Computed values

compound; symmetry; case; functional; remark; result
silicon diselenide; P-3m1; ε_[11-20] = -3%, uniaxial; rev-vdW-DF2; -; "energy relative to the unstrained cell 9.825 meV/atom; uniaxial stress, positive in tension -4.952 GPa"
In6S7; P21/m; +1.5% biaxial strain in the (001) plane, other dimensions held; MACE-MPA-0 (machine-learned potential); -; "energy relative to the unstrained cell 3.422 meV/atom; mean in-plane stress, positive in tension 1.460 GPa"
ScAgCu2F8; I-4; +3.6% biaxial strain in the (001) plane, other dimensions held; MACE-MPA-0 (machine-learned potential); -; "energy relative to the unstrained cell 19.78 meV/atom; mean in-plane stress, positive in tension 6.362 GPa"
In3Ga4Sb3As4; R3m; -3% biaxial strain in the (10-10) plane; GGA-PBEsol; -; "energy relative to the unstrained cell 17.44 meV/atom; mean in-plane stress, positive in tension -3.354 GPa"
CaFe2Si2; I4/mmm; -1% uniaxial strain along [001]; HSE06; doubtful; "energy relative to the unstrained cell 0.650 meV/atom; uniaxial stress, positive in tension -1.369 GPa"
ordered ScTe0.5S0.5; R3m; -1% biaxial strain parallel to (10-10); GGA-PBEsol; -; "energy relative to the unstrained cell 2.431 meV/atom; mean in-plane stress, positive in tension -1.852 GPa"
CdHgSSe; P3m1; -0.8% biaxial strain in the (0001) plane; MACE-MPA-0 (machine-learned potential); -; "energy relative to the unstrained cell 0.843 meV/atom; mean in-plane stress, positive in tension -0.594 GPa"
KAuPSe3; C2/m; ε_[100] = +2.4%, uniaxial; r²SCAN; -; "energy relative to the unstrained cell 0.944 meV/atom; uniaxial stress, positive in tension 0.487 GPa"
C12H8AuN5O3; C2; under biaxial strain of +1.5% in the (001) plane, other dimensions fixed; rVV10; -; "energy relative to the unstrained cell 0.724 meV/atom; mean in-plane stress, positive in tension 0.610 GPa"
H4FeO2Cl2; C2/m; ε_[001] = +1.5%, uniaxial; GGA-PBEsol; doubtful; energy relative to the unstrained cell 0.179 meV/atom
V5Cr3 intermetallic; P4/mmm; under uniaxial strain of +2% in the [110] direction, other dimensions fixed; PET-OMat-S (machine-learned potential); -; "energy relative to the unstrained cell 3.669 meV/atom; uniaxial stress, positive in tension 4.561 GPa"
TiCo intermetallic; Pm-3m; +1% biaxial strain parallel to (110); MEAM (force field); -; "energy relative to the unstrained cell 2.801 meV/atom; mean in-plane stress, positive in tension 3.524 GPa"
wurtzite-stannite copper cadmium germanium sulfide; Pmn2_1; -1% biaxial strain parallel to (010); r²SCAN; -; "energy relative to the unstrained cell 1.802 meV/atom; mean in-plane stress, positive in tension -1.315 GPa"
tin platinum oxide (SnPtO4); Cmmm; +0.75% biaxial strain parallel to (100); rev-vdW-DF2; -; "energy relative to the unstrained cell 1.921 meV/atom; mean in-plane stress, positive in tension 3.848 GPa"
In3S4; Cmmm; -3% uniaxial strain along [010]; PET-MAD-S 1.6 (machine-learned potential); -; "energy relative to the unstrained cell 7.447 meV/atom; uniaxial stress, positive in tension -3.633 GPa"
Sc2Si4O11; P-1; ε_[100] = +0.8%, uniaxial; rev-vdW-DF2; -; "energy relative to the unstrained cell 0.312 meV/atom; uniaxial stress, positive in tension 1.005 GPa"
YbNi2As2; I4/mmm; +2% biaxial strain in the (100) plane; GGA-PBEsol; -; "energy relative to the unstrained cell 8.105 meV/atom; mean in-plane stress, positive in tension 4.033 GPa"
titanium niobium silicide (TiNbSi4); F222; ε_[010] = -3.6%, uniaxial; MACE-MPA-0 (machine-learned potential); -; "energy relative to the unstrained cell 18.01 meV/atom; uniaxial stress, positive in tension -11.20 GPa"
γ-iron; -; ε_[110] = -1.5%, uniaxial; MACE-MPA-0 (machine-learned potential); -; "energy relative to the unstrained cell 1.287 meV/atom; uniaxial stress, positive in tension -2.882 GPa"
magnesium scandium nitride (MgSc2N); P6_3/mmc; +3% biaxial strain parallel to (0001); MACE-MPA-0 (machine-learned potential); -; "energy relative to the unstrained cell 18.94 meV/atom; mean in-plane stress, positive in tension 5.389 GPa"
Ti2PtAl3; P63/mmc; +2% biaxial strain in the (0001) plane; MACE-MPA-0 (machine-learned potential); -; "energy relative to the unstrained cell 7.384 meV/atom; mean in-plane stress, positive in tension 3.672 GPa"
palladium lead arsenide (Pd5PbAs); P4/mmm; under biaxial strain of -2.4% in the (001) plane, other dimensions fixed; PET-MAD-S 1.6 (machine-learned potential); -; "energy relative to the unstrained cell 19.12 meV/atom; mean in-plane stress, positive in tension -8.212 GPa"
ordered Hg0.4Zn0.6S0.4Te0.6; R3m; ε_[1-100] = +1.5%, uniaxial; r²SCAN; -; "energy relative to the unstrained cell 0.842 meV/atom; uniaxial stress, positive in tension 0.733 GPa"
lutetium selenide (LuSe2); Pmmn; under uniaxial strain of +3% in the [100] direction, other dimensions fixed; GGA-PBEsol; doubtful: the k-mesh, or the interpolation on it, may be too coarse; energy relative to the unstrained cell 3.269 meV/atom
Li10SiP2Se12; P4_2mc; ε_[100] = +1%, uniaxial; GGA-PBEsol; -; "energy relative to the unstrained cell 0.183 meV/atom; uniaxial stress, positive in tension 0.272 GPa"
D024 TiPt3; P6_3/mmc; -1% biaxial strain parallel to (0001); r²SCAN; -; "energy relative to the unstrained cell 4.923 meV/atom; mean in-plane stress, positive in tension -4.949 GPa"
Sc2VAsO8; Amm2; +2.25% biaxial strain parallel to (001); PET-OMat-S (machine-learned potential); -; "energy relative to the unstrained cell 6.800 meV/atom; mean in-plane stress, positive in tension 3.504 GPa"
C2H10N2O5; P21212; +2.4% biaxial strain in the (100) plane; SevenNet-0+D3(BJ) (machine-learned potential); -; "energy relative to the unstrained cell 1.697 meV/atom; mean in-plane stress, positive in tension 1.362 GPa"
cobalt platinum silicide (CoPtSi); P4/nmm; ε_[001] = -0.75%, uniaxial; PET-OMat-S (machine-learned potential); -; "energy relative to the unstrained cell 0.516 meV/atom; uniaxial stress, positive in tension -1.743 GPa"
Na2ZrSeO6; R-3; under biaxial strain of +2% in the (0001) plane, other dimensions fixed; HSE06; doubtful: two programs disagree under PBEsol; energy relative to the unstrained cell 9.379 meV/atom
ordered Cd0.8Zn0.2S; I-4m2; -1.6% biaxial strain parallel to (001); Stillinger-Weber (force field); -; "energy relative to the unstrained cell 4.814 meV/atom; mean in-plane stress, positive in tension -2.071 GPa"
barium dititanate; Pnma; +0.75% biaxial strain parallel to (100); rigid-ion Morse (force field); -; "energy relative to the unstrained cell 0.876 meV/atom; mean in-plane stress, positive in tension 1.347 GPa"